Calculated properties

## alpha-gallium nitride
r2SCAN results
lowest optical phonon at the zone centre (negative if imaginary): 142.6 cm⁻¹

## Mg₄SnSiO₈ (P3m1)
PBEsol results
elastic Debye temperature: 477.9 K

## Sr3Hf2TiO9 (P-3m1)
revPBE results
volume: 13.8 Å³ per atom

## Ni8SiGe3 (P-6m2)
PBE results
volume: 11.7 Å³ per atom